1. AlI2Cl5(011) surface [Pmn21]: r²SCAN+rVV10 γ_surf 0.08 J m-2